1. BaMn2Bi2 in I4/mmm, +1.2% biaxial strain in the (100) plane: SevenNet-l3i5 (machine-learned potential) mean atomic volume 29.7 Å³/atom
2. MgP₂Cr₂O₁₀ in P1: PBE mean atomic volume 11.3 Å³/atom